Computed values

Crystal	Space group	Functional	Formation enthalpy [eV atom⁻¹]
cubic AgCo₂Sn	F-43m	GGA-PBEsol	0.3